Formula; Symmetry; Case; Functional; Remark; Result
Sc2AgC; R-3m; -; HISS; doubtful: it relaxed to a cell whose proportions differ from the given one's by over 8%; "DOS near E_F (about ±0.2 eV) 0.869 states/eV per atom; mean magnitude of the group velocity on the Fermi surface 2.560 10⁵ m/s"
Hf2Rh2AsP; P-4m2; -; SevenNet-0 (machine-learned potential); -; average volume per atom 18.3 Å3/atom
Y4ZrNbZn6; C2/m; -; vdW-DF-cx; -; DOS near E_F (about ±0.4 eV) 0.852 states/eV per atom
Ca2HfVN4; P2/m; -; MACE-MPA-0 (machine-learned potential); -; heat of formation -1.31 eV per atom
cesium sodium iron chloride double perovskite; Fm-3m; -; DFT (PBEsol); -; lowest Γ-point phonon frequency excluding acoustic modes (imaginary reported as negative) 47.44 cm^-1
Y2Ru2GeSi; P4mm; at 4 gigapascals; DFT (PBEsol); -; DOS near E_F (about ±0.2 eV) 0.705 states/eV per atom
MgGaAlSe3Te; P1; -; hybrid DFT (HSE06); -; heat of formation -0.93 eV per atom
AuGaO2; P63/mmc; -; optB88-vdW; -; average volume per atom 12.4 Å3/atom
Sr2CuPdAl6; Amm2; -; HSE03; -; average volume per atom 20.7 Å3/atom
Li2In; Cmcm; -; vdW-DF3-opt1; -; heat of formation -0.33 eV per atom
Ni4SnSiO8; F-43m; at 8 gigapascals; DFT (r2SCAN); -; average volume per atom 9.8 Å3/atom
Zn2SnSiAs4; I-42m; +1.6% biaxial strain in the (001) plane; hybrid DFT (HSE06); -; average volume per atom 23.8 Å3/atom
L12 MnNi3; -; -; DFT (PBEsol); without LO-TO splitting; highest-frequency Γ mode without LO–TO splitting 301 cm^-1
HfV3N4; I4/mmm; -; DFT (r2SCAN); -; average volume per atom 9.5 Å3/atom
Heusler VCo2Al; -; -; DFT (r2SCAN); -; calculated band gap 0.00 eV
rubidium auride; Fm-3m; -; PBEsol+D3(BJ)+SOC; -; calculated direct band gap 2.135 eV
Hf4AlSiC2; P-6m2; constrained to the Ti4AlSiC2 lattice; DFT (PBEsol); -; DOS near E_F (about ±0.2 eV) 0.328 states/eV per atom
SrCaIn4O8; F-43m; -; r2SCAN+D3(BJ)-ATM; -; heat of formation -2.25 eV per atom
Sc2HfN2; Immm; -; PET-OMat-S (machine-learned potential); without LO-TO splitting; highest-frequency Γ mode without LO–TO splitting 518 cm^-1
Ge3TiO8; P2/m; -; DFT (r2SCAN); -; compression modulus 247 GPa
Li2MgSnSe4; I-4; -; DFT (PBEsol); -; m_e* 0.28 mₑ
HfSSe; C2/m; -; DFT-LDA; doubtful: it includes the strain energy of another functional's geometry; heat of formation -1.49 eV per atom
silver lanthanum double molybdate; I-4; at 15 gigapascals; DFT (r2SCAN); -; static dielectric constant ε_0 14.4
HfGaAs; P4/nmm; -; PET-OMat-S (machine-learned potential); -; "Voigt–Reuss–Hill shear modulus 31.74 GPa; modulus of elasticity (Hill average) 85.56 GPa; elastic stiffness coefficient c11 138.4 GPa; elastic stiffness coefficient c12 102.0 GPa; elastic stiffness coefficient c13 59.95 GPa; elastic stiffness coefficient c33 131.9 GPa"
AuAlS2; R-3m; biaxially strained by +2% in the (0001) plane; hybrid DFT (HSE06); -; calculated direct band gap 3.107 eV
A15 Mo3Sn; Pm-3n; -; PBEsol+DMFT; -; calculated band gap 0.00 eV
C54 TiSi2; Fddd; +2% biaxial strain in the (010) plane; hybrid DFT (HSE06); -; DOS near E_F (about ±0.2 eV) 0.296 states/eV per atom
RbMgH2F; P4/mmm; [110] axis strained by +2.25%, remaining dimensions unchanged; hybrid DFT (HSE06); -; "calculated direct band gap 4.865 eV; energy relative to the unstrained structure 1.848 meV atom⁻¹; uniaxial stress (tension positive) 1.861 GPa"
HfPt2Au; P4/mmm; constrained to the HfPt2Ni lattice; MACE-MPA-0 (machine-learned potential); -; lowest Γ-point phonon frequency excluding acoustic modes (imaginary reported as negative) 118.0 cm^-1
Zn3S2Te; Imm2; -; DFT (PBEsol); doubtful; static dielectric constant ε_0 10.3
TaNSe; C2/m; -; hybrid DFT (HSE06); -; mean distance d_avg of the 2 nearest atoms from the Se site 2.621 angstrom
PbSi3C3Sn; Pm; -; DFT (PBEsol); -; heat of formation 0.51 eV per atom